Simulation summary

Formula	Case	Functional	Remark	Result
perovskite SrTiO₃ supercell of 4 formula units with 1 Ti replaced by Sc and another 1 by Ta	zero-stress geometry in P1, lowest-energy atomic arrangement found, axes chosen so that apc ≤ bpc ≤ cpc	PBEsol on r²SCAN+rVV10 geometries	not checked against measurements; its symmetry isn't settled	mean Born effective charge of Sc along a 4.75 e; mean Born effective charge of Sc along b 4.75 e; mean Born effective charge of Sc along c 5.25 e; mean Born effective charge of Ta along a 6.92 e; mean Born effective charge of Ta along b 6.92 e; mean Born effective charge of Ta along c 7.84 e
(Sc + Mo)-doped rutile TiO₂ (8-f.u. cell, Ti sites substituted with 2 Sc and 1 Mo)	Imm2 symmetry, lowest in energy of the configurations tested, relaxed at zero stress, axes as in ideal rutile (a ≤ b)	PBEsol on r²SCAN+rVV10 geometries	not checked against measurements	mean Born effective charge of Sc along a 4.68 e; mean Born effective charge of Sc along b 4.68 e; mean Born effective charge of Sc along c 5.06 e; mean Born effective charge of O along a -2.66 e; mean Born effective charge of O along b -2.66 e; mean Born effective charge of O along c -3.07 e